Compound & Theory & Remark & Energy barrier for the surface reaction from the adsorbed initial state [eV] \\
\hline
surface step SiHOC(CH$_{3}$)(CHC(CH$_{3}$)(O))* → SiOC(CH$_{3}$)(CHC(CH$_{3}$)(O))* + H* on the Rh(211) surface & rev-vdW-DF2 & this method missed its lab check; a bond is so stretched that an adsorbate may be little more than its pieces & 0.00 \\
bond scission of adsorbed CH$_{3}$C(CH$_{2}$)C(CH$_{2}$)(CH$_{3}$)O that gives CH$_{3}$C(CH$_{2}$)(O)C(CH$_{2}$)CH$_{2}$* and H* on ruthenium (10-11) & RPBE//rev-vdW-DF2 & - & 0.47 \\
dissociation of adsorbed SiCl$_{2}$OC(CH$_{3}$)(CHC(CH$_{3}$)(O)) into adsorbed SiClOC(CH$_{3}$)(CHC(CH$_{3}$)(O)) and an adsorbed Cl atom on the Co/Si-terminated (100) surface of CoSi & r2SCAN+rVV10//rev-vdW-DF2 & the same calculation in rev-vdW-DF2 missed its lab check; the slab's lower magnetic state isn't used & 0.38 \\
SiHN(CH$_{3}$)$_{2}$* dissociation into N(CH$_{3}$)$_{2}$* and SiH* on Mo(321) & optB88-vdW//rev-vdW-DF2 & the same calculation in rev-vdW-DF2 missed its lab check; further bonds break past the saddle & 0.23 \\